Simulation summary

DFT-r2SCAN run on orthorhombic VW2Si6 [C222], (001) slab, slab thickness = 6.4 Å finished: work function = 4.30 eV
WC run on cubic LiZrPtGa [F-43m], (110) slab, slab thickness = 4.4 Å finished: work function = 3.18 eV
DFT-r2SCAN run on cubic PdSbF6 [Fm-3m], (001) slab, slab thickness = 4.2 Å finished: work function = 6.76 eV
DFT-r2SCAN run on orthorhombic Ti5In6 [Immm], (001) slab, slab thickness = 6.6 Å finished: work function = 4.03 eV
PBEsol+SOC run on tetragonal Fe7Ir [I4/mmm], (100) slab, slab thickness = 4.0 Å finished: work function = 4.81 eV
SG4 run on tetragonal HfTi2Ga2 [P4/mbm], (100) slab, slab thickness = 3.6 Å finished: work function = 4.02 eV
DFT-PBEsol run on monoclinic W3Ag2 [C2/m], (110) slab, slab thickness = 8.4 Å finished: work function = 5.04 eV
r2SCAN+SOC run on hexagonal BaCu2Si [P63/mmc], (10-10) slab, slab thickness = 3.6 Å (remark: doubtful) finished: work function = 3.02 eV
r2SCAN+rVV10 run on trigonal HfNiAuAl [P-3m1], (10-10) slab, slab thickness = 11.0 Å finished: work function = 4.00 eV
DFT-r2SCAN run on hexagonal YbPdPb [P-62m], (10-10) slab, slab thickness = 13.5 Å finished: work function = 3.37 eV
HSEsol run on tetragonal TaFe2Pt [I-4m2], (100) slab, slab thickness = 3.7 Å finished: work function = 4.37 eV
DFT-PBEsol run on tetragonal WPt5Zn4 [P4/mmm], (101) slab, slab thickness = 5.5 Å finished: work function = 4.91 eV
DFT-HSE06 run on tetragonal CaAg2Zn2 [I4/mmm], (100) slab, slab thickness = 6.3 Å finished: work function = 3.70 eV
DFT-HSE06 run on OsAl2 [I4/mmm], (101) surface, 8.9 Å film finished: work function = 4.36 eV
DFT-PBEsol run on tetragonal Mo2RhNi [I4/mmm], (100) slab, slab thickness = 3.7 Å finished: work function = 4.50 eV
rVV10+SOC run on NpOI [P4/nmm], sheet, 3 layers (remark: doubtful) finished: work function = 3.83 eV